DFT results

At the DFT-r2SCAN level, Li<sub>Au</sub> in Au2 Ti1 (I4/mmm) (on 1 of 18 sublattice sites) shows a cell parameter a of 3.423 Å, a unit-cell parameter c of 8.588 Å, an average nearest-neighbor distance at the 10-coordinate dopant site of 2.799 Å and a change in cell volume per atom of -0.607 %.

At the SOGGA level, Ga<sub>Cu</sub> (site 2 of 2) in Cu3 S4 Sb1 (Pmn2<sub>1</sub>) (on 1 of 12 sublattice sites) (remark: doubtful: it includes the strain energy of another functional's geometry) shows an energy of substitution of -0.70 eV.